[optB86b-vdW on r2SCAN geometries] NbC (Fm-3m), Pd migration by the vacancy mechanism, on C's site, paired with a vacancy of C (remark: not checked against measurements): impurity–vacancy binding energy (positive if attractive) = 0.00 eV